Simulation summary

wurtzite ZnO (space group P63mc), Ag on Zn's site next to interstitial Li, charge +1, spin 1/2, about Cs symmetry, nucleus: Ag with 4 O at 2.03 to 2.38 Å and 1 Li at 2.60 Å, part of the defect and with the most spin / HSE06 hybrid DFT (remark: transition-metal guests' couplings missed their lab check; the orbital term is left out, and may be large) / principal ¹⁰⁷Ag hyperfine coupling constant of smallest magnitude -30.7 MHz / intermediate-magnitude principal value of the ¹⁰⁷Ag hyperfine tensor -43.4 MHz / largest-magnitude principal value of A(¹⁰⁷Ag) -122 MHz / A_iso core-polarization term for ¹⁰⁷Ag 13.9 MHz